Computed values

compound & symmetry & system & theory & remark & result \\
\hline
gold & I4/mmm & - & MS2 & - & density of states within about 0.2 eV of the Fermi level 0.281 states/eV per atom; mean Fermi velocity 13.86 10⁵ m/s \\
ordered Mg0.5Cd0.5O & Pmmn & - & PBEsol & - & hole mass (harmonic mean over directions) 1.294 m_e \\
Al2CoNi2MnTi2 & P-4m2 & - & PBEsol & - & density of states within about 0.2 eV of the Fermi level 0.634 states/eV per atom \\
rubidium dibromoiodide & R-3m & - & PBEsol+D3 & without LO-TO splitting & highest zone-center phonon 178 cm⁻¹ \\
InZnSr6 & Cmmm & - & HSEsol & - & calculated band gap 0.00 eV \\
GaNb & Pnma & - & PBEsol & - & shear modulus (Hill average) 93.73 GPa; Young's modulus (Hill average) 237.6 GPa; highest zone-centre vibration of the computed cell 294.7 cm⁻¹; Poisson's ratio (Hill average) 0.268; longitudinal speed of sound in a polycrystal 5.960 km/s; transverse speed of sound in a polycrystal 3.358 km/s \\
Ga2AuBa & Cmcm & at the lattice parameters of BaCuGa2 & HSE12s & - & density of states within about 0.2 eV of the Fermi level 0.386 states/eV per atom \\
Sr3C & Cmme & on the lattice of Ba3C & r2SCAN & - & density of states within about 0.2 eV of the Fermi level 1.060 states/eV per atom \\
ZnCaGe & P63/mmc & - & PBEsol & - & volume 21.0 Å³ per atom \\
SnLi2GeTe4 & Cm & - & HSE06 & - & electron effective mass 0.45 electron masses \\
Al5Ni3PtIr & P4mm & - & HSE06 & doubtful: it includes the strain energy of another functional's geometry & formation energy -0.90 eV per atom \\
Co8Sn & I4/mmm & no spin & LDA & - & calculated band gap 0.00 eV \\